{"formula": "HfAu4Zn2", "sg": "R-3m, No. 166", "xc": "r2SCAN", "L* value": 83, "a* value": 0.00, "b* value": 3, "C*ab": 3}
{"formula": "CeZn11", "sg": "I41/amd, No. 141", "xc": "r2SCAN", "L* value": 85, "a* value": 1, "b* value": 0.00, "C*ab": 1}
{"formula": "Cu4Au", "sg": "C2/m, No. 12", "xc": "r2SCAN", "L* value": 84, "a* value": 1, "b* value": 7, "C*ab": 7}
{"formula": "LaRh3BAs", "sg": "Cmcm", "xc": "r2SCAN", "L* value": 74, "a* value": 1, "b* value": 2, "C*ab": 2}
{"formula": "Y3ZrIr8", "sg": "R3m, No. 160", "xc": "r2SCAN", "L* value": 85, "a* value": 2, "b* value": -3, "C*ab": 3}
{"formula": "AgAu2Sn4", "sg": "C2/m", "xc": "r2SCAN", "L* value": 90, "a* value": -1, "b* value": 0.00, "C*ab": 1}
{"formula": "Ca2Rh2Ge", "sg": "C2/c, No. 15", "xc": "r2SCAN", "L* value": 77, "a* value": -1, "b* value": 1, "C*ab": 2}
{"formula": "CaCu6As4", "sg": "I4/mmm, No. 139", "xc": "r2SCAN", "L* value": 68, "a* value": 3, "b* value": 2, "C*ab": 4}
{"formula": "Ca3CuAu", "sg": "C2/m, No. 12", "xc": "r2SCAN", "L* value": 87, "a* value": -1, "b* value": 9, "C*ab": 9}
{"formula": "NbCuZn11", "sg": "C2/m", "xc": "r2SCAN", "L* value": 79, "a* value": -3, "b* value": -3, "C*ab": 4}
{"formula": "Y8Ge3BiTe4", "sg": "R-3m", "xc": "r²SCAN+rVV10", "L* value": 67, "a* value": 2, "b* value": 5, "C*ab": 5}
{"formula": "Y2GeP", "sg": "Cmcm, No. 63", "xc": "r2SCAN", "L* value": 67, "a* value": 0.00, "b* value": -7, "C*ab": 7}
{"formula": "Gd3ZrO", "sg": "Pm-3m, No. 221", "xc": "r2SCAN", "L* value": 79, "a* value": 0.00, "b* value": 2, "C*ab": 2}
{"formula": "Ba2PdIn2", "sg": "C2/m, No. 12", "xc": "r2SCAN", "L* value": 75, "a* value": 2, "b* value": 6, "C*ab": 6}
{"formula": "Ca5MgZn", "sg": "P4/mmm, No. 123", "xc": "r2SCAN", "L* value": 85, "a* value": -2, "b* value": 11, "C*ab": 11}
{"formula": "Y2Ni6B", "sg": "R-3m, No. 166", "xc": "r2SCAN", "L* value": 80, "a* value": 0.00, "b* value": 6, "C*ab": 6}
{"formula": "ZrTa3Nb4", "sg": "P4/mmm, No. 123", "xc": "r2SCAN", "L* value": 73, "a* value": 9, "b* value": -2, "C*ab": 9}
{"formula": "MgRhZn2", "sg": "P4/mmm, No. 123", "xc": "r2SCAN", "L* value": 72, "a* value": 9, "b* value": 4, "C*ab": 10}
{"formula": "Ca3Au2Al9", "sg": "Immm, No. 71", "xc": "r2SCAN", "L* value": 82, "a* value": 0.00, "b* value": 0.00, "C*ab": 0.00}
{"formula": "Sr2CaAg6", "sg": "P6/mmm, No. 191", "xc": "r2SCAN", "L* value": 85, "a* value": 0.00, "b* value": 0.00, "C*ab": 0.00}
{"formula": "Hf2CuZn16", "sg": "R3m, No. 160", "xc": "r2SCAN", "L* value": 80, "a* value": 0.00, "b* value": 1, "C*ab": 1}
{"formula": "La3Ag2Zn2Si4", "sg": "Immm, No. 71", "xc": "r2SCAN", "L* value": 77, "a* value": -1, "b* value": 1, "C*ab": 1}
{"formula": "Y6C2Te3S", "sg": "C2/m, No. 12", "xc": "r2SCAN", "L* value": 66, "a* value": -3, "b* value": 8, "C*ab": 9}
{"formula": "ScRh6As4", "sg": "P-6m2", "xc": "r2SCAN", "L* value": 76, "a* value": 0.00, "b* value": 2, "C*ab": 2}
{"formula": "Co2MoGa", "sg": "Fm-3m", "xc": "r2SCAN", "L* value": 84, "a* value": -3, "b* value": -1, "C*ab": 3}
{"formula": "CaY", "sg": "R-3m, No. 166", "xc": "r2SCAN", "L* value": 82, "a* value": 1, "b* value": 5, "C*ab": 5}
{"formula": "Mg3PtAu2Ga3", "sg": "P-62m", "xc": "r2SCAN", "L* value": 88, "a* value": 0.00, "b* value": 14, "C*ab": 14}
{"formula": "Sc2IrPdGa4", "sg": "Amm2, No. 38", "xc": "r2SCAN", "L* value": 75, "a* value": 5, "b* value": 1, "C*ab": 6}
{"formula": "NiRhAl2", "sg": "P4/mmm", "xc": "r2SCAN", "L* value": 73, "a* value": 0.00, "b* value": 6, "C*ab": 6}
{"formula": "Sc2SbN", "sg": "P4/nmm, No. 129", "xc": "r2SCAN", "L* value": 69, "a* value": -1, "b* value": -1, "C*ab": 1}
{"formula": "CaCdSn", "sg": "P-62m, No. 189", "xc": "r2SCAN", "L* value": 82, "a* value": 1, "b* value": 3, "C*ab": 3}
{"formula": "SrMg5Si3", "sg": "Cmcm, No. 63", "xc": "r2SCAN", "L* value": 79, "a* value": -1, "b* value": -1, "C*ab": 1}